Simulation summary

formula	space group	case	functional	remark	⁴⁷Ti isotropic hyperfine coupling constant [MHz]	dipolar hyperfine constant T for ⁴⁷Ti (A∥ = a_iso + 2T) [MHz]
anatase TiO2	I41/amd, #141	titanium-site cobalt, charge -1, spin 2, about Cs symmetry, nucleus: Ti with 6 O at 1.87 to 2.00 Å, 3.78 Å from the atom with the most spin	PBEsol on HSE06 geometries	hardly checked against measurements for such a metal	-0.93	-0.30